First-principles data

According to optB88-vdW//rev-vdW-DF2, CH3I* → CH3* + I* on Ru(0001) (remark: the same calculation in rev-vdW-DF2 missed its lab check) has a transition-state energy relative to the adsorbed reactant of 0.38 eV and a TS energy vs. gas-phase reactant of -0.87 eV.